Simulation summary

NiIn2O5 [R-3]
functional: r²SCAN+U
crystal density: 6.63 g/cm³
decomposition energy (negative if stable): 147 meV atom⁻¹

Zr2SnSe6 [P-31m]
functional: r²SCAN+rVV10
crystal density: 5.46 g/cm³
decomposition energy (negative if stable): 60 meV atom⁻¹
cohesive energy: 4.65 eV atom⁻¹

ZrAg3Si [C2/m]
functional: r²SCAN
crystal density: 8.39 g/cm³
decomposition energy (negative if stable): 135 meV atom⁻¹
cohesive energy: 4.05 eV atom⁻¹
DOS(E_F): 0.42 per eV per atom

Cs2ZnMn2TeF6 [C2221]
functional: r²SCAN
crystal density: 5.13 g/cm³
decomposition energy (negative if stable): 116 meV atom⁻¹
cohesive energy: 3.87 eV atom⁻¹